Simulation summary

formula; symmetry; case; method; remark; result
La-substituted wurtzite AlN (33.3% cation-site substitution); -; (0001)-oriented film at +2% biaxial strain, single Al32La16N48 special quasirandom structure; r2SCAN+rVV10; -; "mean Bader charge of Al 2.46 e; mean Bader charge of La 1.80 e; mean Bader charge of N -2.25 e"
barium niobium oxide Ba2Nb5O9; P4/mmm, #123; r2SCAN-relaxed structure; r2SCAN; -; mean Fermi velocity 5.86 ×10⁵ m/s
In-substituted wurtzite GaN (33.3% cation-site substitution); -; (0001)-oriented film at +2% biaxial strain, single Ga32In16N48 special quasirandom structure; r2SCAN+rVV10; not checked against measurements; electromechanical coupling kt² 4.9 %
Sc-O bond breaking by HF2⁻(aq) in Sc2O3 modeled as a Sc(OH)F(H2O)-OSc(OH)2(H2O) cluster; -; 3 extra explicit H2O, [etchant] = 1 M, incoming ligand coordinates to the metal first; ωB97M-V/SMD//B3LYP-D4; "this method missed its lab check; includes the metal's uptake of water; the metal may hold too few waters; forms with a further bridge, which can be much lower, were left out"; electronic energy of the product complex relative to the separated reactants -206.9 kJ/mol
C; Fd-3m; interstitial Fe, neutral, 2 unpaired electrons, 1e20 defects/cm³; HSE06 (partly with r2SCAN force constants) + T-matrix and Boltzmann transport; "the same calculation in r2SCAN missed its lab check; leaves out scattering by the defect's spin or reorientation; from a small supercell, whose images affect the defect strongly"; lattice thermal conductivity at 300 K (with only the defect's force-constant change, as if it had no mass) 560 W/(m K)
p(2×1)-O/Mo(110) (0.5 ML, threefold hollow); -; "surface Mo atom (bonded to 2 O and 10 Mo, and to Cl of the adsorbate; 1.1 Å below the adsorbate-free surface's top heavy atom) beside reacted Si(nPr)Cl3 (split into C3H7Cl2Si (on O) and Cl (on Mo)), surface coverage 0.89 nm⁻²"; r2SCAN on r2SCAN+rVV10 geometries; other products may be lower; "Bader charge of Mo (ground state) 0.60 e; Bader charge of Mo (with the core hole, counting its charge) 0.17 e"
the reaction C2H2* → 2 CH* on Rh(111) precovered with 23.8 B per nm²; -; 1.01 nm² cell; RPBE//rev-vdW-DF2; "the surface itself rearranges; the layer rearranges into a lower form than its reference; the layer has a lower arrangement that the search missed; counts from the reactant's rearranged layer; the top may be too high, as its layer is in a higher form than the reactant's"; "activation barrier from the adsorbed reactant 1.34 eV; reverse activation barrier from the separately adsorbed products 1.49 eV"
bare Pd(111) following hydrogen adsorption, 1.3 × 10¹⁴ cm⁻² H added; -; reaction 1/2 H2(g) → H(surface), 0.79 nm² supercell; rev-vdW-DF2//r2SCAN+rVV10; "r2SCAN+rVV10 missed its lab check; its electronic state is in doubt; r2SCAN+rVV10's magnetism here may be an artefact"; mean reaction energy (from zero up to this coverage) -0.53 eV
amorphous porous organosilicate (SiCOH) with a 2:3 molar ratio of methyl groups to silicon (Si27C18O45H54 structural model); -; reaction Si-CH3 + H2O → Si-OH + CH4 of one molecule with one Si-CH3 bond, for one 1.84 Å Si–C bond selected for low transition-state energy, attacked Si coordinated by 3 O and 1 C, leaving C by 3 H and 1 Si, at 110°, 111° and 111° to the breaking bond; PBE0-D3(BJ) on r2SCAN+rVV10 geometries; "barely checked against measurements; the glass is a bond-switching model; probably about 0.2 eV too low, to judge by coupled cluster on molecules; includes a lasting rearrangement of the glass"; transition-state energy (relative to the free gas and the empty glass) 1.71 eV
CuCl(110); -; ligand transfer Cl* + Hacac → acac* + HCl, which hands acac to a top Cu atom (originally bonded to 3 Cl), 1.60 nm² cell; RPBE//r2SCAN+rVV10; "r2SCAN+rVV10 missed its lab check on barriers; a lower path may exist; the whole slab distorted, so it may not be the real surface"; "activation barrier (from the adsorbed state) 1.27 eV; transition-state energy (relative to the separated reactants) 1.61 eV; reverse barrier (from the adsorbed products) -0.02 eV"
MnP-type IrSi; Pnma, #62; r2SCAN-optimized geometry with lattice parameters b < a < c; r2SCAN + Boltzmann transport with a constant mean free path; "this method missed its lab check; the lattice has imaginary phonons at 295 K in one or more functionals; so anisotropic that a polycrystal's value can lie far from the mean"; "ordinary weak-field Hall coefficient at 295 K (negative if electron-like) (field along a) 5.71 ×10⁻¹⁰ m³/C; ordinary weak-field Hall coefficient at 295 K (negative if electron-like) (field along b) 6.97 ×10⁻¹⁰ m³/C; ordinary weak-field Hall coefficient at 295 K (negative if electron-like) (field along c) 3.83 ×10⁻¹⁰ m³/C; ordinary weak-field Hall coefficient at 295 K (negative if electron-like) (averaged over directions) 5.50 ×10⁻¹⁰ m³/C"
gaseous Rh(hfac)(chd); -; chd: 1,3-cyclohexadiene, hfac: hexafluoroacetylacetonato; ωB97M-V//PBE0-D3(BJ); -; ground-state spin multiplicity 1